According to r2SCAN+rVV10, amorphous Si–Ca–Y–O (21.4 at.% Si, 12.2 at.% Ca, 4.6 at.% Y and 61.8 at.% O) (remark: a learned potential made the glass) has an electronic dielectric constant of 2.73 and a static relative permittivity of 9.86.
According to r2SCAN+rVV10, amorphous Si–Al–O–N (29.1 at.% Si, 7.7 at.% Al, 49.9 at.% O and 13.3 at.% N) (remark: a learned potential made the glass) has an electronic dielectric constant of 2.68 and a static relative permittivity of 5.92.